Relaxed structures from a DFT study of interstitial Na at the threading edge (a-type) dislocation in AlN (P63mc)

They can include metastable forms and reference structures, such as a clean host or a free molecule. Learned potentials proposed many of the starting structures, and made any amorphous part.

The defect in the dipole's cell (Al340N340Na, charge +1), relaxed in r2SCAN:
681
Lattice="26.4386 0 -0.0002 1.6211 26.9622 -0.0001 0 0 9.9566" pbc="T T T"
Al 17.99 19.262 0.001
Al 26.267 19.373 0.016
Al 2.841 19.538 0.002
Al 27.522 22.139 0.011
Al 22.233 24.451 0.004
Al 24.485 22.09 0.098
Al 21.684 20.378 1.606
N 20.699 18.86 1.737
N 8.958 9.053 1.823
N 22.123 16.198 1.836
N 23.29 19.215 1.809
N 18.969 0.155 1.907
N 22.245 0.172 1.909
N 15.665 0.299 1.904
N 25.585 0.343 1.899
N 2.452 0.488 1.899
N 12.338 0.512 1.902
N 5.757 0.63 1.901
N 9.041 0.655 1.902
N 20.603 2.811 1.898
N 17.365 2.86 1.899
N 23.851 2.856 1.899
N 0.708 2.997 1.897
N 14.077 3.018 1.9
N 4.021 3.159 1.899
N 7.376 3.331 1.903
N 10.727 3.255 1.901
N 19.03 5.489 1.892
N 22.211 5.481 1.891
N 15.833 5.585 1.896
N 25.409 5.555 1.894
N 2.209 5.709 1.898
N 12.567 5.79 1.902
N 5.51 5.931 1.908
N 9 6.235 1.929
N 17.607 8.233 1.881
N 20.658 8.166 1.88
N 23.725 8.2 1.881
N 26.773 8.329 1.883
N 14.61 8.402 1.879
N 3.32 8.538 1.879
N 11.721 8.677 1.859
N 6.175 8.822 1.854
N 19.182 10.9 1.87
N 22.171 10.875 1.87
N 25.151 10.986 1.874
N 16.235 11.068 1.874
N 1.646 11.205 1.878
N 13.335 11.316 1.872
N 4.553 11.438 1.87
N 7.464 11.641 1.857
N 10.455 11.594 1.858
N 20.671 13.555 1.855
N 23.627 13.624 1.862
N 17.748 13.721 1.867
N 26.525 13.886 1.878
N 14.853 13.982 1.875
N 3.011 14.092 1.877
N 11.94 14.21 1.871
N 5.954 14.266 1.871
N 8.953 14.308 1.869
N 19.232 16.338 1.855
N 16.369 16.65 1.875
N 24.966 16.57 1.877
N 1.467 16.759 1.881
N 4.431 16.914 1.88
N 13.442 16.86 1.877
N 7.439 16.992 1.878
N 10.457 16.975 1.877
N 17.972 19.301 1.882
N 26.265 19.412 1.893
N 15.036 19.506 1.882
N 2.836 19.55 1.89
N 5.892 19.649 1.886
N 12.023 19.63 1.883
N 8.964 19.678 1.884
N 20.337 21.771 1.883
N 16.994 22.049 1.904
N 24.361 22.024 1.891
N 27.509 22.13 1.905
N 13.769 22.229 1.896
N 4.247 22.256 1.896
N 7.419 22.327 1.893
N 10.588 22.32 1.893
N 22.254 24.397 1.932
N 18.861 24.539 1.906
N 25.689 24.681 1.896
N 2.518 24.796 1.901
N 15.534 24.76 1.902
N 5.78 24.922 1.899
N 12.259 24.922 1.899
N 9.02 24.976 1.898
Al 22.091 17.921 2.447
Al 20.462 23.617 2.436
Al 24.109 23.783 2.426
Al 18.975 1.979 2.478
Al 22.23 1.993 2.478
Al 15.691 2.111 2.477
Al 25.534 2.133 2.479
Al 2.4 2.28 2.479
Al 12.367 2.321 2.478
Al 5.726 2.436 2.478
Al 9.04 2.472 2.477
Al 20.616 4.615 2.478
Al 17.411 4.664 2.478
Al 23.824 4.66 2.478
Al 0.625 4.787 2.48
Al 14.164 4.815 2.48
Al 3.904 4.947 2.481
Al 10.844 5.04 2.507
Al 7.286 5.134 2.492
Al 19.109 7.287 2.478
Al 22.199 7.279 2.478
Al 16.046 7.382 2.481
Al 25.29 7.352 2.48
Al 1.911 7.497 2.483
Al 13.043 7.565 2.484
Al 4.884 7.689 2.485
Al 10.181 7.874 2.484
Al 7.664 7.983 2.503
Al 17.66 10.025 2.477
Al 20.669 9.955 2.475
Al 23.691 9.99 2.476
Al 26.684 10.125 2.479
Al 14.703 10.201 2.476
Al 3.183 10.334 2.478
Al 11.801 10.465 2.472
Al 6.077 10.585 2.476
Al 8.947 10.753 2.473
Al 22.165 12.65 2.47
Al 19.169 12.676 2.471
Al 25.143 12.77 2.475
Al 16.228 12.858 2.473
Al 1.616 13.004 2.476
Al 13.326 13.109 2.473
Al 4.535 13.218 2.477
Al 10.424 13.347 2.477
Al 7.463 13.387 2.478
Al 20.644 15.307 2.462
Al 23.635 15.388 2.468
Al 17.718 15.498 2.47
Al 26.503 15.686 2.475
Al 14.84 15.776 2.475
Al 2.997 15.878 2.479
Al 5.956 16.036 2.48
Al 11.919 15.985 2.478
Al 8.945 16.076 2.479
Al 19.249 18.099 2.457
Al 16.432 18.443 2.478
Al 24.839 18.385 2.462
Al 1.379 18.544 2.485
Al 13.491 18.644 2.479
Al 4.394 18.694 2.481
Al 7.436 18.77 2.479
Al 10.48 18.754 2.478
Al 18.524 21.029 2.465
Al 25.951 21.185 2.469
Al 2.703 21.33 2.478
Al 15.31 21.276 2.473
Al 5.854 21.432 2.478
Al 12.146 21.411 2.475
Al 8.999 21.461 2.477
Al 17.127 23.837 2.477
Al 27.369 23.912 2.479
Al 4.185 24.042 2.479
Al 13.852 24.018 2.477
Al 7.412 24.116 2.478
Al 10.624 24.111 2.477
Al 22.226 26.258 2.48
Al 18.904 26.362 2.477
Al 25.586 26.46 2.477
Al 2.458 26.586 2.479
Al 15.576 26.563 2.476
Al 5.755 26.717 2.477
Al 12.281 26.724 2.476
Al 9.024 26.777 2.477
Na 22.494 22.046 3.391
N 10.217 7.801 4.343
N 7.641 7.867 4.347
N 8.941 10.722 4.33
N 20.638 15.292 4.333
N 23.654 15.367 4.343
N 22.115 17.885 4.294
N 19.274 18.108 4.329
N 18.976 1.993 4.39
N 22.233 2.009 4.389
N 15.692 2.128 4.39
N 25.528 2.151 4.387
N 2.395 2.304 4.388
N 12.362 2.345 4.392
N 5.725 2.458 4.393
N 9.037 2.493 4.393
N 20.619 4.625 4.381
N 17.415 4.675 4.383
N 23.823 4.672 4.381
N 0.618 4.802 4.382
N 14.167 4.832 4.386
N 3.894 4.965 4.388
N 10.817 5.08 4.391
N 7.282 5.153 4.395
N 19.113 7.285 4.37
N 22.199 7.279 4.371
N 16.058 7.373 4.369
N 25.284 7.351 4.371
N 1.892 7.486 4.369
N 13.071 7.541 4.363
N 4.848 7.658 4.363
N 20.667 9.948 4.362
N 17.654 10.012 4.363
N 23.694 9.982 4.364
N 26.689 10.109 4.366
N 14.696 10.182 4.364
N 3.185 10.313 4.366
N 11.794 10.438 4.356
N 6.078 10.551 4.353
N 22.168 12.64 4.354
N 19.158 12.664 4.354
N 16.213 12.841 4.361
N 25.158 12.752 4.359
N 1.629 12.983 4.366
N 13.31 13.087 4.363
N 4.546 13.197 4.363
N 10.411 13.326 4.353
N 7.466 13.368 4.353
N 17.711 15.491 4.354
N 26.514 15.666 4.365
N 14.829 15.756 4.365
N 3.006 15.863 4.369
N 5.961 16.024 4.365
N 11.91 15.97 4.363
N 8.942 16.065 4.362
N 16.444 18.426 4.367
N 24.856 18.363 4.358
N 1.379 18.535 4.379
N 13.497 18.634 4.372
N 4.394 18.689 4.376
N 10.482 18.75 4.372
N 7.437 18.768 4.373
N 18.537 21.049 4.402
N 25.986 21.177 4.392
N 2.701 21.336 4.388
N 15.325 21.282 4.388
N 5.852 21.44 4.383
N 12.153 21.417 4.383
N 9.001 21.469 4.381
N 20.544 23.576 4.389
N 24.008 23.712 4.384
N 17.147 23.858 4.395
N 27.338 23.928 4.4
N 13.859 24.035 4.389
N 4.174 24.06 4.391
N 7.41 24.133 4.387
N 10.626 24.126 4.386
N 22.23 26.276 4.403
N 18.914 26.37 4.394
N 25.567 26.465 4.389
N 2.45 26.608 4.39
N 15.577 26.586 4.392
N 5.753 26.74 4.39
N 12.28 26.745 4.39
N 9.023 26.797 4.389
Al 12.57 5.8 4.942
Al 5.49 5.939 4.937
Al 8.972 6.299 4.868
Al 8.953 8.995 4.944
Al 22.125 16.175 4.941
N 21.775 20.569 4.924
Al 18.96 0.196 4.97
Al 22.245 0.219 4.972
Al 15.654 0.331 4.966
Al 25.587 0.374 4.972
Al 2.456 0.518 4.969
Al 12.33 0.541 4.965
Al 5.758 0.653 4.965
Al 9.038 0.677 4.963
Al 20.603 2.839 4.966
Al 17.361 2.887 4.964
Al 23.855 2.888 4.965
Al 0.708 3.025 4.965
Al 14.072 3.046 4.961
Al 4.02 3.186 4.962
Al 10.722 3.29 4.954
Al 7.374 3.353 4.956
Al 19.033 5.504 4.962
Al 22.212 5.497 4.962
Al 15.838 5.598 4.958
Al 25.406 5.572 4.961
Al 2.196 5.721 4.956
Al 17.608 8.229 4.964
Al 20.658 8.167 4.963
Al 23.725 8.2 4.963
Al 26.771 8.323 4.964
Al 14.613 8.389 4.964
Al 3.312 8.521 4.965
Al 11.718 8.647 4.955
Al 6.18 8.778 4.958
Al 19.175 10.89 4.963
Al 22.172 10.867 4.963
Al 25.159 10.971 4.964
Al 16.223 11.051 4.963
Al 1.656 11.183 4.964
Al 13.319 11.292 4.962
Al 4.564 11.411 4.965
Al 7.47 11.611 4.962
Al 10.438 11.564 4.961
Al 20.665 13.541 4.96
Al 23.637 13.605 4.962
Al 17.734 13.706 4.961
Al 26.541 13.858 4.962
Al 14.833 13.956 4.963
Al 3.027 14.067 4.967
Al 5.965 14.245 4.967
Al 11.921 14.186 4.964
Al 8.949 14.29 4.964
Al 19.236 16.33 4.951
Al 24.978 16.528 4.956
Al 16.357 16.622 4.965
Al 1.479 16.732 4.973
Al 13.431 16.838 4.968
Al 4.441 16.896 4.972
Al 7.443 16.98 4.969
Al 10.453 16.961 4.968
Al 20.772 18.902 4.981
Al 23.279 19.111 5.008
Al 17.994 19.269 4.969
Al 26.265 19.378 4.987
Al 2.841 19.537 4.979
Al 15.047 19.487 4.974
Al 5.896 19.644 4.973
Al 12.027 19.622 4.971
Al 8.968 19.674 4.971
Al 20.23 21.784 5.05
Al 16.979 22.062 4.974
Al 27.546 22.14 4.987
Al 13.767 22.237 4.97
Al 4.256 22.266 4.976
Al 7.423 22.336 4.971
Al 10.589 22.329 4.969
Al 22.233 24.478 5.004
Al 18.86 24.565 4.97
Al 25.674 24.709 4.986
Al 2.522 24.825 4.977
Al 15.527 24.787 4.97
Al 5.784 24.944 4.971
Al 12.256 24.941 4.968
Al 9.022 24.994 4.968
Al 24.617 22.136 5.173
N 11.721 8.677 6.837
N 6.175 8.821 6.832
N 8.959 9.053 6.801
N 19.182 10.9 6.848
N 22.171 10.874 6.848
N 13.335 11.316 6.85
N 4.553 11.437 6.849
N 7.464 11.64 6.835
N 10.455 11.594 6.836
N 20.671 13.553 6.834
N 23.628 13.619 6.839
N 17.749 13.723 6.845
N 11.94 14.21 6.849
N 5.954 14.265 6.85
N 8.954 14.308 6.847
N 22.124 16.181 6.794
N 19.237 16.34 6.822
N 24.975 16.551 6.849
N 20.721 18.91 6.849
N 17.965 19.302 6.847
N 18.969 0.16 6.886
N 22.24 0.175 6.886
N 15.665 0.3 6.881
N 25.574 0.329 6.879
N 2.449 0.484 6.878
N 12.338 0.513 6.88
N 5.756 0.629 6.879
N 9.04 0.655 6.88
N 20.603 2.812 6.876
N 17.365 2.861 6.877
N 23.85 2.856 6.877
N 0.705 2.993 6.876
N 14.077 3.018 6.878
N 4.02 3.158 6.877
N 7.376 3.331 6.881
N 10.727 3.255 6.879
N 19.03 5.49 6.87
N 22.211 5.481 6.87
N 15.832 5.586 6.874
N 25.409 5.555 6.872
N 2.208 5.707 6.877
N 12.567 5.79 6.88
N 5.509 5.93 6.886
N 8.999 6.235 6.907
N 17.607 8.233 6.859
N 20.658 8.166 6.859
N 23.725 8.199 6.86
N 26.774 8.328 6.861
N 14.61 8.402 6.857
N 3.321 8.537 6.857
N 25.152 10.984 6.852
N 16.235 11.068 6.852
N 1.647 11.202 6.856
N 26.528 13.88 6.855
N 14.853 13.982 6.853
N 3.013 14.09 6.855
N 16.37 16.65 6.856
N 1.471 16.754 6.861
N 4.433 16.913 6.858
N 13.442 16.86 6.855
N 7.44 16.992 6.856
N 10.457 16.975 6.855
N 23.324 19.175 6.871
N 26.279 19.399 6.866
N 2.841 19.549 6.868
N 15.033 19.507 6.86
N 5.893 19.649 6.864
N 12.022 19.63 6.861
N 8.964 19.678 6.862
Al 21.762 20.474 6.909
N 24.358 21.972 6.921
N 16.978 22.051 6.88
N 27.505 22.119 6.884
N 13.764 22.23 6.873
N 4.246 22.254 6.875
N 7.418 22.327 6.871
N 10.586 22.321 6.871
N 22.239 24.41 6.91
N 18.874 24.538 6.885
N 25.637 24.64 6.887
N 2.508 24.79 6.881
N 15.535 24.761 6.881
N 5.778 24.921 6.877
N 12.259 24.922 6.877
N 9.02 24.976 6.876
N 20.255 21.79 6.962
Al 22.165 12.648 7.447
Al 19.168 12.675 7.448
Al 20.645 15.305 7.437
Al 23.636 15.38 7.443
Al 17.722 15.5 7.447
Al 22.11 17.887 7.422
Al 19.236 18.096 7.429
Al 24.873 18.352 7.448
Al 18.975 1.981 7.457
Al 22.231 1.992 7.458
Al 15.692 2.111 7.455
Al 25.529 2.124 7.457
Al 2.398 2.277 7.457
Al 12.367 2.321 7.456
Al 5.725 2.435 7.456
Al 9.04 2.472 7.456
Al 20.617 4.616 7.456
Al 17.411 4.665 7.456
Al 23.824 4.659 7.457
Al 0.624 4.784 7.458
Al 14.164 4.815 7.458
Al 3.903 4.946 7.459
Al 10.844 5.04 7.486
Al 7.285 5.133 7.471
Al 19.109 7.287 7.457
Al 22.199 7.278 7.456
Al 16.045 7.382 7.459
Al 25.29 7.352 7.458
Al 1.911 7.495 7.461
Al 13.043 7.565 7.462
Al 4.885 7.688 7.463
Al 10.181 7.875 7.462
Al 7.665 7.983 7.481
Al 17.659 10.024 7.454
Al 20.668 9.954 7.453
Al 23.691 9.989 7.454
Al 26.685 10.123 7.457
Al 14.704 10.201 7.454
Al 3.184 10.332 7.456
Al 11.801 10.465 7.45
Al 6.077 10.584 7.454
Al 8.947 10.753 7.451
Al 25.145 12.766 7.452
Al 16.228 12.859 7.451
Al 1.619 13 7.455
Al 13.326 13.109 7.452
Al 4.537 13.216 7.455
Al 10.424 13.347 7.455
Al 7.464 13.387 7.456
Al 26.509 15.676 7.453
Al 14.84 15.776 7.454
Al 3 15.876 7.458
Al 5.957 16.035 7.458
Al 11.919 15.985 7.456
Al 8.945 16.076 7.457
Al 16.43 18.445 7.458
Al 1.389 18.539 7.463
Al 13.49 18.644 7.457
Al 4.397 18.693 7.46
Al 7.437 18.77 7.457
Al 10.48 18.754 7.457
Al 18.491 21.029 7.46
Al 25.958 21.156 7.474
Al 2.702 21.328 7.46
Al 15.303 21.278 7.452
Al 5.854 21.431 7.457
Al 12.144 21.411 7.454
Al 8.998 21.461 7.455
Al 20.5 23.606 7.467
Al 24.005 23.694 7.477
Al 17.134 23.839 7.452
Al 27.347 23.903 7.455
Al 4.18 24.04 7.457
Al 13.852 24.018 7.454
Al 7.411 24.116 7.456
Al 10.624 24.111 7.455
Al 22.226 26.263 7.465
Al 18.907 26.359 7.453
Al 25.568 26.433 7.456
Al 2.453 26.58 7.458
Al 15.577 26.564 7.455
Al 5.754 26.716 7.456
Al 12.281 26.724 7.455
Al 9.023 26.777 7.455
N 19.113 7.284 9.349
N 22.199 7.278 9.349
N 25.284 7.349 9.349
N 16.057 7.372 9.347
N 1.893 7.485 9.347
N 13.071 7.541 9.341
N 4.848 7.658 9.341
N 10.217 7.801 9.322
N 7.641 7.867 9.326
N 20.667 9.945 9.341
N 17.653 10.01 9.341
N 23.694 9.98 9.342
N 26.69 10.107 9.344
N 14.695 10.18 9.342
N 3.186 10.312 9.344
N 11.794 10.438 9.335
N 6.078 10.551 9.331
N 8.941 10.722 9.308
N 22.168 12.635 9.332
N 19.155 12.657 9.332
N 25.162 12.745 9.337
N 16.209 12.837 9.339
N 1.631 12.98 9.345
N 13.309 13.087 9.341
N 4.547 13.196 9.341
N 10.411 13.326 9.331
N 7.466 13.368 9.331
N 20.634 15.28 9.315
N 23.658 15.349 9.323
N 17.703 15.478 9.331
N 26.52 15.657 9.345
N 14.826 15.755 9.343
N 3.007 15.862 9.348
N 5.961 16.024 9.343
N 11.909 15.97 9.342
N 8.942 16.065 9.341
N 22.13 17.815 9.255
N 19.219 18.063 9.287
N 24.887 18.327 9.336
N 16.436 18.428 9.348
N 10.481 18.75 9.35
N 18.976 1.993 9.37
N 22.233 2.006 9.369
N 15.69 2.131 9.368
N 25.528 2.15 9.364
N 2.395 2.303 9.366
N 12.361 2.345 9.371
N 5.725 2.458 9.371
N 9.037 2.493 9.371
N 20.619 4.624 9.36
N 17.415 4.675 9.361
N 23.823 4.671 9.36
N 0.618 4.801 9.36
N 14.167 4.832 9.364
N 3.894 4.965 9.366
N 10.816 5.08 9.369
N 7.282 5.153 9.373
N 1.382 18.535 9.359
N 13.493 18.634 9.35
N 4.394 18.69 9.355
N 7.436 18.768 9.351
N 18.523 21.037 9.383
N 25.96 21.166 9.383
N 2.69 21.337 9.369
N 15.322 21.284 9.369
N 5.849 21.44 9.362
N 12.152 21.418 9.362
N 9 21.469 9.36
N 20.514 23.631 9.391
N 24.005 23.749 9.391
N 17.144 23.858 9.372
N 27.339 23.924 9.372
N 13.857 24.036 9.367
N 4.174 24.06 9.368
N 7.41 24.133 9.365
N 10.625 24.126 9.364
N 22.228 26.272 9.386
N 18.906 26.379 9.373
N 25.569 26.464 9.366
N 2.449 26.606 9.368
N 15.576 26.587 9.371
N 5.752 26.74 9.368
N 12.279 26.745 9.368
N 9.023 26.797 9.368
N 21.749 20.52 9.651
Al 8.973 6.299 9.846
Al 20.751 18.827 9.816
Al 18.961 0.192 9.946
Al 22.246 0.212 9.948
Al 15.652 0.334 9.944
Al 25.586 0.373 9.946
Al 2.455 0.518 9.946
Al 12.33 0.541 9.943
Al 5.758 0.653 9.943
Al 9.038 0.677 9.942
Al 20.604 2.837 9.944
Al 17.36 2.886 9.942
Al 23.855 2.886 9.943
Al 0.708 3.025 9.942
Al 14.071 3.046 9.939
Al 4.019 3.186 9.94
Al 10.722 3.29 9.933
Al 7.374 3.353 9.934
Al 19.033 5.503 9.94
Al 22.212 5.496 9.941
Al 15.838 5.598 9.936
Al 25.406 5.571 9.939
Al 2.197 5.721 9.934
Al 12.569 5.8 9.92
Al 5.49 5.939 9.915
Al 17.607 8.228 9.942
Al 20.658 8.165 9.942
Al 23.725 8.199 9.942
Al 26.771 8.322 9.942
Al 14.613 8.388 9.942
Al 3.313 8.52 9.943
Al 11.718 8.647 9.934
Al 6.18 8.778 9.936
Al 8.953 8.995 9.922
Al 19.173 10.886 9.942
Al 22.172 10.863 9.942
Al 16.221 11.048 9.942
Al 25.161 10.967 9.943
Al 1.657 11.181 9.943
Al 13.319 11.292 9.94
Al 4.564 11.411 9.943
Al 7.47 11.611 9.941
Al 10.438 11.564 9.939
Al 20.662 13.53 9.938
Al 23.64 13.593 9.941
Al 17.73 13.698 9.94
Al 26.543 13.853 9.942
Al 14.833 13.955 9.941
Al 3.027 14.066 9.945
Al 5.965 14.245 9.945
Al 11.921 14.187 9.943
Al 8.949 14.29 9.942
Al 22.127 16.14 9.938
Al 19.225 16.308 9.939
Al 24.983 16.51 9.941
Al 16.355 16.621 9.941
Al 13.43 16.839 9.946
Al 7.443 16.98 9.947
Al 10.452 16.962 9.946
Al 23.29 19.064 9.885
Al 12.025 19.622 9.95
Al 8.967 19.674 9.949
Al 20.267 21.8 9.861
Al 13.766 22.238 9.949
Al 7.421 22.336 9.949
Al 10.588 22.329 9.948
Al 18.85 24.575 9.941
Al 25.675 24.699 9.945
Al 15.526 24.786 9.946
Al 5.783 24.943 9.948
Al 12.255 24.941 9.946
Al 9.021 24.994 9.946
Al 1.479 16.731 9.95
Al 4.441 16.897 9.95
Al 15.043 19.489 9.953
Al 5.896 19.645 9.952
Al 16.98 22.061 9.954
Al 4.25 22.266 9.953
Al 2.52 24.822 9.951
